Calculated properties

Q: What does PBEsol give for a neutral O interstitial in Ba2CuO2Cl [R-3m] (24-atom cell, from the pure elements)?
A: The formation energy is -0.80 eV.